Formula & Symmetry & Case & Theory & Result \\
\hline
GaAlN2 & Cm & (010) surface, 4.8 Å film & DFT (r2SCAN) & computed band gap 1.96 eV \\
Ag & - & thin (001)-oriented layer, roughly 8 angstroms thick & DFT-PBE & computed band gap 0.00 eV \\
Hf5ZrGa2N2 & Cm & - & DFT-PBE & volume 16.8 Å³ per atom \\
Sn$_3$Ge & P3m1, #156 & - & DFT-PBE & formation energy 0.05 eV per atom \\
NiTiSi$_4$ & R$\bar{3}$m, #166 & (11$\bar{2}$0) slab, slab thickness = 5.5 Å & PET-OMat-S (machine-learned potential) & surface energy 1.45 J/m² \\
rutile GeO$_2$ & - & (100) slab, slab thickness = 8.9 Å & DFT-PBEsol & electron affinity 6.18 eV \\
CuO & P42/mmc & (101) surface, 10.2 Å film & DFT (r2SCAN) & computed band gap 0.00 eV \\
NiPdSi$_2$ & P2$_1$/m, #11 & point defect Au$_{\mathrm{Pd}}$, 1 out of 8 & DFT (LDA) & density of states within about 0.4 eV of the Fermi level 0.333 states/eV per atom \\